TiZr<sub>3</sub>O<sub>8</sub> (space group Cmmm) was studied in WC, where its volume per atom equals 12.2 Å³ per atom.